{"compound": "La2Ag2O2TeSe", "space_group": "P4mm, No. 99", "system": "nitrogen replacing selenium", "method": "hybrid DFT (HSE06)", "remark": "further charges may be stable", "(0/−) thermodynamic transition level above the valence band edge [eV]": 0.48, "(0/−) thermodynamic transition level below the conduction band edge [eV]": 1.56}